DFT results

Al(CH2)(CH3)Cl + CH4 abstraction channel of the gas-phase Al(CH3)2Cl + CH3 reaction / ωB97M-V//ωB97X-D3(BJ) / enthalpy of reaction at 298 K: -24.9 kJ mol⁻¹ / ΔG_rxn (100 °C, 1 bar): -21.5 kJ mol⁻¹ / ΔG_rxn (200 °C, 1 bar): -20.9 kJ mol⁻¹ / ΔG_rxn (300 °C, 1 bar): -20.2 kJ mol⁻¹ / ΔG_rxn (400 °C, 1 bar): -19.5 kJ mol⁻¹
gas-phase reaction Al(N(CH3)2)2(iPr-amd) → Al(CH3CH(CH3)NC(CH3)NCHCH3)(N(CH3)2)2 + CH3, iPr-amd: N,N'-diisopropylacetamidinate / optB88-vdW//PBE0-D3(BJ) (remark: not checked against measurements) / reaction enthalpy at 298 K: 296.4 kJ mol⁻¹
oxidative addition reaction RhCl(CO)2 + NH3 → RhH(NH2)Cl(CO)2 in the gas phase / PBE0-D3(BJ)//ωB97X-D3(BJ) (remark: the same calculation in ωB97M-V missed its lab check on transition metals' reaction enthalpies) / enthalpy of reaction at 298 K: 32.3 kJ mol⁻¹
gas-phase reaction SbH2Me → SbH + CH4 / ωB97M-V//PBE0-D3(BJ) (remark: not checked against measurements) / reaction enthalpy at 298 K: 58.7 kJ mol⁻¹ / ΔG_r at 298 K and 1 bar: 25 kJ mol⁻¹ / ΔG_r at 500 K and 1 bar: 2 kJ mol⁻¹ / ΔG_r at 700 K and 1 bar: -21 kJ mol⁻¹
the gas-phase reaction SiH3OC(CF3)(CHC(CF3)(O)) → SiHOC(CF3)(CHC(CF3)(O)) + H2 / PBE0-D3(BJ) (remark: not checked against measurements; a ground state's spin is unsure) / reaction enthalpy at 298 K: 114.3 kJ mol⁻¹ / ΔrS at 298 K, 1 bar: 109 J/(mol K)
the gas-phase reaction Cu(iPr-amd) + H2O → Cu(OH) + HiPr-amd, iPr-amd: N,N'-diisopropylacetamidinato / ωB97M-V//PBE0-D3(BJ) (remark: not checked against measurements; unsure, as CCSD(T) disagrees) / reaction enthalpy at 298 K: 45.3 kJ mol⁻¹ / ΔG_r at 298 K and 1 bar: 39 kJ mol⁻¹ / ΔG_r at 500 K and 1 bar: 33 kJ mol⁻¹ / ΔG_r at 700 K and 1 bar: 28 kJ mol⁻¹
gas-phase formation of MoHCl3 and AlH2Cl from MoCl4 and AlH3 via ligand exchange / CCSD(T)//ωB97X-D3(BJ) (remark: not checked against measurements) / enthalpy of reaction at 298 K: -63.1 kJ mol⁻¹
gas-phase abstraction Rh(acac)(cod) + OH → Rh(cyclo[CH2CH2CHCHCH2CHCHCH])(acac) + H2O, acac: acetylacetonate, cod: 1,5-cyclooctadiene / PBE0-D3(BJ)//ωB97X-D3(BJ) (remark: the same calculation in ωB97M-V missed its lab check on transition metals' reaction enthalpies) / enthalpy of reaction at 298 K: -120.3 kJ mol⁻¹